Calculated properties

1. manganese orthotellurate (Mn3TeO6) (space group R-3, No. 148), (0001)-plane biaxial strain: +2%: LDA+U (remark: not the ground state) magnetic moment 1.50 μ_B/atom
2. AsLiMg (space group P4/nmm, No. 129): PET-OMat-S (machine-learned potential) average volume per atom 17.6 Å³/atom
3. CdLa2P2Te (space group P-6m2, No. 187): LDA (VWN) computed Eg (direct) 1.399 eV
4. Sn2SSe (space group R-3m): DFT (PBE) lowest optical-branch frequency at the BZ center (negative for an imaginary mode) -46.53 cm-1
5. ordered Ge0.5Si0.5O2 (space group Cmmm, No. 65), -2% uniaxial strain parallel to [100]: DFT (PBEsol) computed Eg (direct) 3.146 eV
6. H12CuSnN2O6 (space group P-1), -1.5% biaxial strain in the (100) plane: rev-vdW-DF2 computed electronic band gap 0.67 eV
7. ordered Zr0.25Ti0.75Si2 (space group C222, No. 21), +1% uniaxial strain parallel to [100]: PET-OMat-S (machine-learned potential) total energy per atom referenced to zero strain 1.039 meV atom⁻¹, applied uniaxial stress (σ > 0 for tension) 2.213 GPa
8. Te2MoO9 (space group Cmmm): MACE-MPA-0 (machine-learned potential) (remark: without LO-TO splitting) highest phonon wavenumber at q = 0 (without LO–TO splitting) 820 cm-1
9. GeSi2 (space group C2/m), -3% biaxial strain in the (001) plane: DFT (PBEsol) lattice parameter a 12.54 angstrom, b lattice parameter 3.791 angstrom, unit-cell edge length c 5.597 angstrom, density 3.538 g/cm^3, average nearest-neighbor distance 2.330 angstrom, distance from germanium to the closest atom in its first coordination shell 2.369 angstrom
10. GeSb2Se4, sheet, uniaxially strained in-plane by +2%, normal to a shortest lattice vector: rev-vdW-DF2 average nearest-neighbor distance 2.783 angstrom, out-of-plane distance between the outermost atoms 10.45 angstrom, distance from selenium to the closest atom in its first coordination shell 2.635 angstrom, maximum first-shell bond length around selenium 3.007 angstrom, lateral strain ε_lat (in-plane) -0.497 %
11. TaReS2Se2 (space group P-6m2): PBE+D3(BJ) E_form -0.69 eV per atom
12. PbTi2NbO6 (space group P4/mmm): DFT (PBE) density 6.835 g/cm^3, average nearest-neighbor distance 2.088 angstrom, lattice parameter a 3.915 angstrom, unit-cell edge length c 7.796 angstrom, mean distance d_avg of the 12 nearest atoms from the Nb site 2.667 angstrom